First-principles data

Ge$_{5}$O$_{24}$SiZn$_{12}$ (P1)
functional: PBEsol
B$_{0}$: 118 GPa

PtSe$_{6}$SnV (Cm), 2D form, 2 layers
functional: r2SCAN+D3(BJ)
cleavage energy E$_{cl}$: 0.4 J/m2

Rh2CoSn (I4/mmm), (100) surface, 4.0 Å film
functional: PBEsol+DMFT
largest long-lived d-shell local moment in the paramagnetic state: 1.638 μB
max. d-shell μ$_{inst}$: 1.926 μB

N$_{2}$TaY (R-3m)
functional: PET-OMat-S (machine-learned potential)
remark: without LO-TO splitting
highest phonon wavenumber at q = 0 (without LO–TO splitting): 502 cm^-1

ordered CdS$_{0.5}$Se$_{0.5}$ (P-1), neutral vacancy on the S sublattice ($\mathrm{V_{S}}$) (site 1 of 2), 36-atom cell, from the pure elements
functional: PBEsol
remark: doubtful
formation energy: 1.7 eV

Zr3GaO (Cmcm), (100) surface, 3.5 Å film
functional: HSE06
remark: doubtful: it includes the strain energy of another functional's geometry
surface energy γ: 1.8 J/m2

Al$_{2}$C$_{2}$MnMo$_{3}$ (P3m1), (11-20)-oriented surface, 7.4 Å film
functional: PBEsol
mean NN distance: 2.159 Å
slab thickness d between the centres of the outermost atoms: 6.213 Å
minimum interatomic distance: 1.890 Å

LaNi4In6 (I-42m), (001) surface, 9.5 Å film
functional: HSE06
mean density of states in a window of roughly ±0.2 eV centred on E$_{F}$: 0.552 states/eV per atom